We ran HSE06+BSE on C₁₀H₈N₂ (P2₁/c, monoclinic) and found that its binding energy of the lowest direct exciton is 1.398 eV, its energy of the lowest bright exciton is 2.826 eV and its refractive index at 589 nm with excitons is 1.924.
We ran r²SCAN+D3(BJ) on PtTa₂S₄Se₂ (C2/m, monoclinic) and found that its volume is 20.2 Å³ per atom.
We ran MACE-MPA-0 (machine-learned potential) on Sr2ZrPdO6 (Fm-3m) and found that its formation energy is -2.46 eV per atom.
We ran HSE06+BSE on magnesium orthostannate (Mg₂SnO₄) (C2/m, monoclinic) and found that its reflectance at 589 nm is 10.07 % and its refractive index at 589 nm is 1.930.